lone Cu ad-atom on V(110) by GGA-PBEsol -> nearest V neighbor distance in the transition-state geometry of the most favorable hop 2.38 Å, vertical distance above the clean surface's outermost atom at the saddle of the minimum-barrier hop 1.90 Å, Bader charge at the saddle point of the lowest-barrier hop -0.41 e, absolute Hirshfeld spin moment of the adatom at the saddle point of the easiest hop 0.00 Bohr magnetons
non-crystalline GeSe, reaction Ge-Ge + H2 → Ge-H + H-Ge of one molecule with one Ge-Ge bond, at one 2.7 Å Ge–Ge bond selected for a low-lying TS, attacked centre linked to 3 Se and 1 Ge, leaving centre to 2 Se and 2 Ge with its back bonds at 101°, 113° and 127° to that bond by rev-vdW-DF2 on r2SCAN+rVV10 geometries (remark: not checked against measurements; a learned potential made the glass; other bonds change too) -> energy of the molecular precursor state relative to the gas-phase molecule plus the empty glass 0.45 eV